Computed values

interstitial Ti in amorphous Ti47N33O20, seeded in the largest open-volume sites and relaxed, site-averaged / RPBE on r2SCAN geometries (remark: the same calculation in r2SCAN missed its lab check; a learned potential made the glass; single hops understate the barrier to diffusion) / min Em (single hop): 1.31 eV / solution energy at the saddle point of the lowest-barrier hop, relative to bulk Ti: 0.78 eV
perovskite SrTiO3 with 1 C for Ti in 8 formula units, stress-free, space group P1, pseudocubic axes a ≤ b ≤ c, single domain at 0 K and fixed strain / r2SCAN+rVV10 with PBEsol's Born charges and ε∞ (remark: this method missed its lab check; the cell is polar, so this may be a frozen ferroelectric's response; omits the quantum motion that keeps real SrTiO3 non-polar) / effective dielectric constant along the b axis over a ±1 MV/cm field range: 105 / induced polarisation along the b axis at 1 MV/cm, in the stiffer sense: 7.16 μC/cm2 / dielectric energy density at 1 MV/cm applied in the less easily polarised sense of the b axis: 3.25 J/cm³ / P_ind along b at 1 MV/cm (softer field polarity): 11.34 μC/cm2 / stored energy density at 1 MV/cm along the b axis for the softer field polarity: 5.21 J/cm³
In in place of one Si atom in the top plane of the Ru/Si-terminated CsCl-type RuSi(110) surface / r2SCAN+rVV10 on rescaled rev-vdW-DF2 geometries (remark: the same calculation in rev-vdW-DF2 missed its lab check on pure metals) / substitution energy of In for Si (In referenced to gas-phase InH3 minus 3/2 H2, Si to solid Si): -2.12 eV / ΔE_seg (this site minus the equivalent site at 4.2 Å depth): -2.24 eV
amorphous In-Ga-Zn-O (In:Ga:Zn = 1:1:4), Zn atom (neighbours O at 1.91, 1.91, 1.93 and 2.13 Å; nearest metal Zn at 2.71 Å), quenched, defect-free, sample ID 4 / LAK ΔSCF on r2SCAN geometries (remark: not checked against measurements; a learned potential made the glass) / EB(Zn 2p) − ⟨EB(Zn 2p, defect-free film)⟩: -0.01 eV
porous low-k organosilicate glass (SiCOH) with two methyl groups per three Si atoms (simulated as Si27C18O45H54), one Ar atom, energetically preferred site in one glass model, centered 2.95 Å from the nearest atom of the unperturbed network, closest approach Ar–H at 2.99 Å, guest at rest / r2SCAN+rVV10 (remark: the glass is a bond-switching model) / highest harmonic eigenfrequency of the guest with the glass immobilised: 50 cm⁻¹ / ω_harm of the guest (2nd highest mode, fixed host): 30 cm⁻¹
germanium [Fd-3m], As replacing Ge at the coherent twin interface with (111) twin plane, defect charge 0, associated charge carrier included, high-doping limit / PBEsol on rescaled r2SCAN geometries (VASP) (remark: not checked against measurements) / E_seg at the site nearest the fault plane, negative for binding: -0.038 eV
gas-phase dissociative ionization e⁻ + CoCp(OH2) → CoCp + H2O⁺ + 2 e⁻ / PBE0-D3(BJ)//ωB97X-D3(BJ) (remark: not checked against measurements) / thermochemical threshold at 0 K: 13.21 eV
CoH(PF3)* → CoH* + PF3* on Co(0001) / RPBE//rev-vdW-DF2 (remark: a ligand is bound by another atom than usual) / activation barrier relative to the adsorbed reactant: 0.47 eV